Calculated properties

## TlBiO2 (R-3m)
DFT-r2SCAN results
magnetic moment: 0.00 μB per atom

## LiPt2Al (P4/mmm, #123)
DFT-r2SCAN results
magnetic moment: 0.00 μB per atom

## RbLiPb2Te3 (R3m, #160)
r2SCAN+rVV10 results
magnetic moment: 0.00 μB per atom

## KBeAs (C2/m, #12)
DFT-HSE06 results
magnetic moment: 0.00 μB per atom

## HgSbS2Br (C2/m, #12)
HSE06+D3 results
magnetic moment: 0.00 μB per atom

## Ba4Te3 (I-43d)
r2SCAN+rVV10 results
magnetic moment: 0.28 μB per atom

## Bi2Ti2Po2S3 (P-6m2, #187)
rev-vdW-DF2 results
magnetic moment: 0.00 μB per atom

## LaLuZn2 (P4/mmm, #123)
DFT-r2SCAN results
remark: the magnetic order is undecided
magnetic moment: 0.12 μB per atom

## MoPtAl (F-43m, #216)
DFT-r2SCAN results
remark: the magnetic order is undecided
magnetic moment: 0.32 μB per atom

## MgTeCl6 (P-31c, #163)
r2SCAN+rVV10 results
magnetic moment: 0.00 μB per atom

## PaO(IO4) (Pna21, #33)
DFT-PBEsol results
magnetic moment: 0.00 μB per atom

## ZnAl2As4 (C2/c, #15)
DFT-r2SCAN results
magnetic moment: 0.00 μB per atom

## NaPbOCl (P4/nmm, #129)
r2SCAN+rVV10 results
magnetic moment: 0.00 μB per atom

## barium zinc tungstate (Ba2ZnWO6) (Fm-3m, #225)
DFT-r2SCAN results
magnetic moment: 0.00 μB per atom

## PtGaSi (F-43m, #216)
DFT-r2SCAN results
magnetic moment: 0.00 μB per atom

## Rb2AuRhF6 (Fm-3m, #225)
r2SCAN+rVV10 results
magnetic moment: 0.00 μB per atom

## TaNb2GaB4 (P-6m2)
DFT-r2SCAN results
magnetic moment: 0.00 μB per atom

## (CF4)(ClF) (R3m)
rev-vdW-DF2 results
magnetic moment: 0.00 μB per atom

## BiAlO3 (Cm, #8)
DFT-r2SCAN results
magnetic moment: 0.00 μB per atom

## LaMgSb2 (P4/nmm, #129)
r2SCAN+rVV10 results
magnetic moment: 0.10 μB per atom

## Sn3Sb2Te3 (Pm-3m, #221)
DFT-r2SCAN results
magnetic moment: 0.00 μB per atom

## Ta2OsPdSn2 (P-4m2, #115)
r2SCAN+rVV10 results
magnetic moment: 0.00 μB per atom

## SrGe3 (P63/mmc, #194)
DFT-r2SCAN results
magnetic moment: 0.00 μB per atom

## C14 Laves phase KAu2 (P63/mmc)
DFT-r2SCAN results
magnetic moment: 0.00 μB per atom

## In2UO6 (P-31m)
DFT-r2SCAN results
magnetic moment: 0.00 μB per atom

## potassium perrhenate (KReO4) (I41/amd, #141)
DFT-r2SCAN results
magnetic moment: 0.00 μB per atom

## Ni3P (R3)
DFT-PBEsol results
magnetic moment: 0.00 μB per atom

## Ac2MgThO6 (P21/c, #14)
DFT-r2SCAN results
magnetic moment: 0.00 μB per atom

## RbLuF4 (Pnma, #62)
DFT-r2SCAN results
magnetic moment: 0.00 μB per atom

## PbBiVO5 (C2/m, #12)
DFT-r2SCAN results
magnetic moment: 0.00 μB per atom

## hafnium carbodiimide (Hf(CN2)2) (I4/mmm, #139)
DFT-r2SCAN results
magnetic moment: 0.00 μB per atom

## Ba3SiS (Pm-3m, #221)
DFT-r2SCAN results
magnetic moment: 0.00 μB per atom